r2SCAN meta-GGA run on Rh4Ge3P (Pm) (remark: metallic, and in good metals electrons carry most of the heat) finished: bulk/shear modulus ratio = 2.20, longitudinal speed of sound = 5.59 km s⁻¹, shear wave velocity = 2.98 km s⁻¹, average speed of sound = 3.32 km s⁻¹, ΘD = 403 K, theoretical minimum κL = 1.1 W/mK
r2SCAN+rVV10 run on Cs2CeAg2Te4 (C2/m) finished: me* along b = 9.5 m0
r2SCAN meta-GGA run on Hf6In2N (Fm-3m) finished: stiffness matrix element C11 = 165 GPa, stiffness matrix element C12 = 119 GPa, stiffness matrix element C44 = 72.9 GPa
r2SCAN meta-GGA run on Sr3Al3N5 (P-1) finished: atomic volume = 14.7 A^3/atom
r2SCAN meta-GGA run on Sr3Al4 (Cmcm) finished: Al–Al nearest-neighbor distance = 2.74 Å, minimum Sr–Al interatomic distance = 3.33 Å
r2SCAN meta-GGA run on YCoC (P4_2/mmc) finished: electric field gradient Vzz at Y = -4.45 ×10²¹ V/m², Y-site field-gradient asymmetry parameter = 0.07, electric field gradient Vzz at Co = -11.8 ×10²¹ V/m², Co-site field-gradient asymmetry parameter = 0.08, unsigned quadrupole coupling constant (QCC) of Co = 120 MHz, highest nuclear quadrupole resonance frequency of cobalt = 25.7 MHz
r2SCAN+rVV10 run on CoTaS4 (Pmn2_1) finished: incompressibility = 45 GPa
r2SCAN meta-GGA run on Au9In4 (P-43m) finished: unscreened plasma frequency = 4.46 eV, root-mean-square Fermi velocity = 8.92 ×10⁵ m/s, ρ·λ = 23.4 ×10⁻¹⁶ Ω m²
r2SCAN meta-GGA run on Mg2CoZn (Imm2) finished: calculated electronic band gap = 0.00 eV
r2SCAN+rVV10 run on GaIrS3 (P2_1/m) finished: hole DOS effective mass = 1.4 m0, effective valence band density of states (300 K) = 4.2e+19 cm⁻³, splitting of the top two valence bands = 0.47 eV
r2SCAN meta-GGA run on Ag2Au2Ga3 (C2/m) finished: abs. cross section per particle volume (small sphere in water, 400–700 nm) = 13 μm²/μm³, abs. cross section per particle volume (small sphere in water, 700–1350 nm) = 3.2 μm²/μm³
r2SCAN meta-GGA run on Zr2Si (I4/mcm) finished: electric field gradient Vzz at Zr = 4.56 ×10²¹ V/m², Zr-site field-gradient asymmetry parameter = 0.05, unsigned quadrupole coupling constant (QCC) of Zr = 19.4 MHz, highest nuclear quadrupole resonance frequency of zirconium = 5.82 MHz, electric field gradient Vzz at Si = 4.74 ×10²¹ V/m², Si-site field-gradient asymmetry parameter = 0.00